Compound; System; Theory; Remark; Result
a-SiCN:H (21 at.% H, Si46N32C26H28); reaction Si-H + HF → Si-F + H2 of one molecule with one Si-H bond, at one Si–H bond of length 1.47 Å chosen for a low saddle-point energy, with nearest neighbours 1 H, 2 N and 1 C for the attacked atom and 1 Si for the leaving atom; r²SCAN+rVV10; "this method missed its lab check on reaction energies; the glass is a bond-switching model; this glass's gap and easiest reactions may be those of defects"; energy of reaction (referenced to the free gas and pristine glass, with the byproduct desorbed to the gas phase, negative when favorable) -1.31 eV
reaction Ru(dmbd)(CO)* → Ru(dmbd)* + CO* on Al-terminated RuAl(100); dmbd: 2,3-dimethylbutadiene; r²SCAN+rVV10//rev-vdW-DF2; this method puts whole depositions too far uphill; reaction energy at infinite separation of the adsorbed species 1.78 eV